At the HSE06+D3(BJ) level, Sb4Se4TeS (C2/m) (remark: doubtful: it includes the strain energy of another functional's geometry) shows a mixing enthalpy with respect to R3̄m Sb₂Se₂Te and R3̄m Sb₂Se₂S of 22.34 meV/atom.